Computed values

When a Sn atom occupying a Bi lattice site (Sn_Bi) in BiPd4Pt [#12] (1/6 substitution) is calculated with DFT (PBEsol), the near-Fermi-level density of states (DOS, window half-width ≈ 0.4 eV) is 0.796 states/eV per atom.
When Pb3Y [#221] is calculated with OFR2, the near-Fermi-level density of states (DOS, window half-width ≈ 0.4 eV) is 0.539 states/eV per atom.
We ran HSE06 hybrid DFT on an In atom occupying a Zn lattice site (In_Zn) (next to 4 Al, 4 Ta and 4 Zn) in Al3Zn3Ta2 [#47] (1/12 substitution) and found that its near-Fermi-level density of states (DOS, window half-width ≈ 0.4 eV) is 0.277 states/eV per atom.
When Al3Ni5 [#65] is calculated with r2SCAN meta-GGA, the near-Fermi-level density of states (DOS, window half-width ≈ 0.4 eV) is 0.440 states/eV per atom.
We ran r2SCAN meta-GGA on V3NbTa2N6 [#174] and found that its near-Fermi-level density of states (DOS, window half-width ≈ 0.4 eV) is 0.242 states/eV per atom.
When a neutral Fe-on-Ni antisite (Fe_Ni) (site 2 of 2) in Ni6RhFe [#187] (periodic cell with 24 atoms) is calculated with mBEEF, the near-Fermi-level density of states (DOS, window half-width ≈ 0.4 eV) is 0.837 states/eV per atom, the near-EF spin polarization is -59.38 %, the net magnetic moment of the simulation cell (spin only) is 27.99 μB and the largest single-site spin moment (m_max) is 3.203 μB.
When a C atom occupying a N lattice site (C_N) (site 1 of 8) in Mo3TiN4 [#156] (x_C = 4.17%) is calculated with r2SCAN meta-GGA, the near-Fermi-level density of states (DOS, window half-width ≈ 0.4 eV) is 0.402 states/eV per atom.
When an As atom occupying a Ge lattice site (As_Ge) in Co6SiGe2 [#189] (1/6 substitution) is calculated with r2SCAN+rVV10, the near-Fermi-level density of states (DOS, window half-width ≈ 0.4 eV) is 0.845 states/eV per atom, the near-EF spin polarization is -69.97 %, the net magnetic moment of the simulation cell (spin only) is 21.16 μB and the largest single-site spin moment (m_max) is 1.356 μB.
When NiLaCa2Ba [#123] is calculated with DFT (PBEsol), the near-Fermi-level density of states (DOS, window half-width ≈ 0.4 eV) is 0.987 states/eV per atom.
When a neutral vacant Zn site (Va_Zn) in ordered Mg0.75Zn0.25Pt [#139] (periodic cell with 32 atoms) is calculated with HSE06 hybrid DFT, the near-Fermi-level density of states (DOS, window half-width ≈ 0.4 eV) is 0.199 states/eV per atom.
We ran vdW-DF3-opt1 on a Cd atom occupying a Cu lattice site (Cd_Cu) (site 1 of 2) in Cu3Au [#139] (1/24 substitution) and found that its near-Fermi-level density of states (DOS, window half-width ≈ 0.4 eV) is 0.296 states/eV per atom.
When a neutral vacant Ga site (Va_Ga) in Ga3NiSc3Si2 [#157] (periodic cell with 27 atoms) is calculated with DFT (PBEsol), the near-Fermi-level density of states (DOS, window half-width ≈ 0.4 eV) is 0.430 states/eV per atom.
When Mn substituting for Si in Nb3Si2 [P4/mbm] (1 in 12) is calculated with rVV10, the near-Fermi-level density of states (DOS, window half-width ≈ 0.4 eV) is 0.582 states/eV per atom, the near-EF spin polarization is -6.07 %, the net magnetic moment of the simulation cell (spin only) is 1.589 μB and the largest single-site spin moment (m_max) is 1.681 μB.
We ran HISS on a neutral vacant Ge site (Va_Ge) in Ga2Rh2Ge [#164] (periodic cell with 30 atoms) and found that its near-Fermi-level density of states (DOS, window half-width ≈ 0.4 eV) is 0.399 states/eV per atom.
We ran r2SCAN+SOC on Ga4Au2YCa [#38] and found that its near-Fermi-level density of states (DOS, window half-width ≈ 0.4 eV) is 0.253 states/eV per atom.
We ran DFT (PBEsol) on a Cd atom occupying a Sn lattice site (Cd_Sn) in Sn4CuNi [#123] (1/16 substitution) and found that its near-Fermi-level density of states (DOS, window half-width ≈ 0.4 eV) is 0.398 states/eV per atom.
When TiScMgS4 [#74] is calculated with DFT-LDA, the near-Fermi-level density of states (DOS, window half-width ≈ 0.4 eV) is 0.504 states/eV per atom, the near-EF spin polarization is 51.36 % and the largest single-site spin moment (m_max) is 0.812 μB.
When ZrTiTe6 [P-1] is calculated with r2SCAN meta-GGA, the near-Fermi-level density of states (DOS, window half-width ≈ 0.4 eV) is 0.306 states/eV per atom.
We ran HSE06 hybrid DFT on an In atom occupying a Zn lattice site (In_Zn) (8-fold site) in SnZn3Ca4 [#166] (1/12 substitution) and found that its near-Fermi-level density of states (DOS, window half-width ≈ 0.4 eV) is 0.471 states/eV per atom.
When Cr2Zr2HfN5 [#12] is calculated with HSE06 hybrid DFT, the near-Fermi-level density of states (DOS, window half-width ≈ 0.4 eV) is 0.217 states/eV per atom, the near-EF spin polarization is 3.59 % and the largest single-site spin moment (m_max) is 2.794 μB.
When V substituting for Cr in CrMnAl [I4mm] (1 in 9) is calculated with r2SCAN+rVV10, the near-Fermi-level density of states (DOS, window half-width ≈ 0.4 eV) is 0.582 states/eV per atom.
When K substituting for La (15-fold site) in La3Cu [Pnma] (1 in 24) is calculated with r2SCAN+SOC, the near-Fermi-level density of states (DOS, window half-width ≈ 0.4 eV) is 1.187 states/eV per atom.
When Ti3CuAl2 [P2/m] is calculated with DFT-LDA, the near-Fermi-level density of states (DOS, window half-width ≈ 0.4 eV) is 0.972 states/eV per atom.
We ran r2SCAN+D3(BJ)-ATM on a neutral vacant Se site (Va_Se) (site 2 of 5) in TaHf4Se10 [#164] (periodic cell with 45 atoms) and found that its near-Fermi-level density of states (DOS, window half-width ≈ 0.4 eV) is 0.326 states/eV per atom.
We ran r2SCAN meta-GGA on a Cd atom occupying a Mg lattice site (Cd_Mg) (site 2 of 3) in Mg7Sb [#187] (1/42 substitution) and found that its near-Fermi-level density of states (DOS, window half-width ≈ 0.4 eV) is 0.348 states/eV per atom.
When a S atom occupying a N lattice site (S_N) (next to 2 Hf and 4 Zr) in Zr2Hf2N3 [#2] (1/12 substitution) is calculated with r2SCAN meta-GGA, the near-Fermi-level density of states (DOS, window half-width ≈ 0.4 eV) is 0.377 states/eV per atom.
When Al2CuNiPt2Ti2 [#115] is calculated with optB88-vdW, the near-Fermi-level density of states (DOS, window half-width ≈ 0.4 eV) is 0.618 states/eV per atom.
When neutral interstitial O (O_i) in Zn10Cu2La [#2] (periodic cell with 26 atoms) is calculated with r2SCAN+D3(BJ)-ATM, the near-Fermi-level density of states (DOS, window half-width ≈ 0.4 eV) is 0.302 states/eV per atom.
When a K atom occupying a La lattice site (K_La) in ZnLa2Ge [#225] (1/16 substitution) is calculated with r2SCAN meta-GGA, the near-Fermi-level density of states (DOS, window half-width ≈ 0.4 eV) is 0.657 states/eV per atom.
When SnInCu6 [#187] is calculated with HSE06 hybrid DFT, the near-Fermi-level density of states (DOS, window half-width ≈ 0.4 eV) is 0.231 states/eV per atom.
When an I atom occupying a Te lattice site (I_Te) (4-fold site) in Ir3Te8 [#148] (1/32 substitution) is calculated with optB88-vdW, the near-Fermi-level density of states (DOS, window half-width ≈ 0.4 eV) is 0.278 states/eV per atom.
We ran BLYP on a neutral vacant Sn site (Va_Sn) (site 2 of 6) in ordered Sn0.6Ge0.3Si0.1 [#8] (periodic cell with 30 atoms) and found that its near-Fermi-level density of states (DOS, window half-width ≈ 0.4 eV) is 0.270 states/eV per atom.